Computed values

DFT-PBEsol gives Tl2Pb2S3 in C2/m a volume of 27.2 Å^3/atom.